copper indium vanadium selenide (CuIn2VSe4) (space group C2) by r2SCAN+rVV10 => total magnetic moment per atom 0.00 μ_B/atom
SrLa6Al2ThN6 (space group Amm2) by DFT-r2SCAN => signed distance to the hull of all other phases (positive above) 75 meV/atom, DOS(EF) 0.35 per eV per atom
intermetallic BaPd2Cd2 (space group I4/mmm), (112) slab, sites: 1 by RPA, on RPBE's structures => RPA adsorption energy of H -0.37 eV
MoB6O12 (space group R-3) by r2SCAN+rVV10 => density ρ 2.48 g/cc, signed distance to the hull of all other phases (positive above) 103 meV/atom, cohesive energy (E_coh) 6.48 eV per atom
scandium zirconium nitride (Sc2ZrN2) (space group R-3m), (01-15) slab by r2SCAN+rVV10 => vacuum work function 3.05 eV
Ge2Si (space group Imma), (001) slab by DFT-r2SCAN => surface formation energy 1.14 J/m^2
Zr4Ni2In5 (space group P2/m) by DFT-r2SCAN => rigidity modulus 57 GPa, elastic modulus 143 GPa
lithium chromium fluoride (LiCrF6) (space group P-1), (001) slab by r2SCAN+U+rVV10 => surface formation energy 0.14 J/m^2
Sb4Te3Se6 (space group P-3m1) by r2SCAN+rVV10 => density ρ 5.54 g/cc, signed distance to the hull of all other phases (positive above) 59 meV/atom, cohesive energy (E_coh) 2.85 eV per atom
Na6(CO3)2S (space group P-1) by DFT-r2SCAN => density ρ 2.15 g/cc, cohesive energy (E_coh) 4.43 eV per atom
intermetallic Sr3Sc4Zn10 (space group P-6m2) by r2SCAN+rVV10 => bulk modulus K 42 GPa
Li2ZnTi21Se42I (space group R3) by r2SCAN+rVV10 => total magnetic moment per atom 0.00 μ_B/atom